First-principles data

When AgCu$_2$InSe$_4$Ti (space group P-42m) is calculated with PET-OMat-S (machine-learned potential), the volume is 26 Å³/atom.